Crystal; Space group; Method; Result
NiPdAl2; P4/mmm; r2SCAN; "EFG tensor eigenvalue Vzz for Ni 0.24 ×10²¹ V/m²; electric field gradient asymmetry η at the nickel nucleus 0.00; Ni NQCC (absolute value) 0.954 MHz; max. NQR freq. (Ni) 0.477 MHz; EFG tensor eigenvalue Vzz for Pd 0.72 ×10²¹ V/m²; electric field gradient asymmetry η at the palladium nucleus 0.00"
NiIr4Ga5; P4/mmm; r2SCAN; "EFG tensor eigenvalue Vzz for Ni -2.55 ×10²¹ V/m²; electric field gradient asymmetry η at the nickel nucleus 0.00; Ni NQCC (absolute value) 10.0 MHz; max. NQR freq. (Ni) 5.00 MHz"
LaY2Ni9; R-3m; r2SCAN; "EFG tensor eigenvalue Vzz for La 10.7 ×10²¹ V/m²; electric field gradient asymmetry η at the lanthanum nucleus 0.00; La NQCC (absolute value) 53.3 MHz; max. NQR freq. (La) 11.4 MHz; EFG tensor eigenvalue Vzz for Y 1.36 ×10²¹ V/m²; electric field gradient asymmetry η at the yttrium nucleus 0.00"
AgPd2Te6; C2/m; r²SCAN+rVV10; "EFG tensor eigenvalue Vzz for Ag -4.04 ×10²¹ V/m²; electric field gradient asymmetry η at the silver nucleus 0.23; EFG tensor eigenvalue Vzz for Pd 1.33 ×10²¹ V/m²; electric field gradient asymmetry η at the palladium nucleus 0.88; Pd NQCC (absolute value) 21.2 MHz; max. NQR freq. (Pd) 5.71 MHz"
Rb2CuCrS4; Fddd; r²SCAN+rVV10; "EFG tensor eigenvalue Vzz for S -5.03 ×10²¹ V/m²; electric field gradient asymmetry η at the sulfur nucleus 0.18; S NQCC (absolute value) 8.43 MHz; max. NQR freq. (S) 4.24 MHz"
HfNb2In; P4/mmm; r2SCAN; "EFG tensor eigenvalue Vzz for Hf -22.7 ×10²¹ V/m²; electric field gradient asymmetry η at the hafnium nucleus 0.00; Hf NQCC (absolute value) 1848 MHz; max. NQR freq. (Hf) 396 MHz; EFG tensor eigenvalue Vzz for Nb 3.98 ×10²¹ V/m²; electric field gradient asymmetry η at the niobium nucleus 0.28"
C13H10Cl2N2O; P-1; r²SCAN+rVV10; "EFG tensor eigenvalue Vzz for O -16.3 ×10²¹ V/m²; electric field gradient asymmetry η at the oxygen nucleus 0.06; O NQCC (absolute value) 10.1 MHz; max. NQR freq. (O) 3.02 MHz"
scandium bromide (ScBr3); C2/m; r²SCAN+rVV10; "EFG tensor eigenvalue Vzz for Sc -0.071 ×10²¹ V/m²; electric field gradient asymmetry η at the scandium nucleus 0.27; Sc NQCC (absolute value) 0.377 MHz; max. NQR freq. (Sc) 0.080 MHz"